Computed values

1. Al adsorbed on free-standing single-layer 2H-WS$_{2}$: rev-vdW-DF2 stable charge state at midgap Fermi level 1 e
2. substitutional CH on the S site in a freestanding 2H-MoS$_{2}$ monolayer: rev-vdW-DF2 stable charge state at midgap Fermi level -1 e
3. Al on N's site in free-standing monolayer h-BN: dielectric-dependent range-separated hybrid r2SCAN (remark: a further charge may be stable) stable charge state at midgap Fermi level 0.00 e, upper end of the range of stable charges 1 e, lowest stable charge state -1 e
4. GaTe (monolayer, freestanding) with CH in place of one tellurium atom: HSE stable charge state at midgap Fermi level -1 e, upper end of the range of stable charges 0.00 e, lowest stable charge state -1 e
5. Cl substituting for Se in free-standing monolayer 1T-ZrSe$_{2}$: HSE stable charge state at midgap Fermi level 1 e, upper end of the range of stable charges 1 e, lowest stable charge state 0.00 e
6. Nb substitution at W paired with a neighbouring H adatom, free-standing 2D 2H-WSe$_{2}$: r2SCAN+rVV10 stable charge state at midgap Fermi level 0.00 e
7. nitrogen interstitial embedded in the layer of an unsupported 2H-MoTe$_{2}$ monolayer: HSE (remark: a charge is only barely stable) stable charge state at midgap Fermi level 0.00 e, upper end of the range of stable charges 1 e, lowest stable charge state -1 e
8. hydrogen interstitial embedded in the layer of an unsupported 2H-MoSe$_{2}$ monolayer: r2SCAN+rVV10 stable charge state at midgap Fermi level 1 e
9. S_Se defect in a free-standing InSe monolayer: HSE stable charge state at midgap Fermi level 0.00 e, single stable charge state 0.00 e
10. In_Bi defect in a free-standing BiOCl monolayer: HSE stable charge state at midgap Fermi level 0.00 e, upper end of the range of stable charges 2 e, lowest stable charge state -2 e